Simulation summary

According to r2SCAN+rVV10, MgGdRbSe<sub>3</sub> (Cmcm, orthorhombic) has a Neel temperature of 3.6 K.

In experiments on FeO (Fm-3m), the Néel temperature is 200 K (bulk) and the Curie-Weiss temperature is -570 K (fcc magnetic ion lattice). According to r²SCAN, iron monoxide (FeO) (C2/c, monoclinic) has a Neel temperature of 379 K, a mean field temperature of 466 K, a Curie Weiss temperature of 63 K, a magnon bandwidth of 91 meV, a fastest magnon speed of 17 km/s and a slowest magnon speed of 10 km/s.